Computed values

1. Cmcm SnSe(010) on Pm-3m Ca3BiN(100): r²SCAN+rVV10 work of separation 0.983 J/m², shortest distance across 2.07 Å, interface dipole 1.56 eV
2. LiH(100) [Fm-3m] with a CuS₂(100) [Pa-3] overlayer: r²SCAN+rVV10 shortest distance across 2.62 Å, interface dipole 0.494 eV